Computed values

Crystal, Space group, System, Method, Mean outward shift of the defect site's first shell of neighbours [Å], Largest shift of a host atom [Å]
full-Heusler Fe2ZrSi, -, "neutral vacant Zr site, 32-atom cell", r²SCAN, -0.363, 0.363
tetragonal Bi2Mg2NaK, P4mm, "neutral Mg-on-Na antisite, 24-atom cell", r²SCAN, -0.027, 0.046
Fe2Pd6Au, Fmmm, "neutral Pd-on-Fe antisite, 27-atom cell", r²SCAN, 0.025, 0.094
Y2Ni4AlSi3, P-4m2, "neutral Al-on-Y antisite, 30-atom cell", r²SCAN, -0.027, 0.079